Calculated properties

* YScAl2O6 in Imm2: optB86b-vdW (remark: doubtful: it includes the strain energy of another functional's geometry) E_mix (ref. YAlO3 and ScAlO3, both Imma) 9.442 meV per atom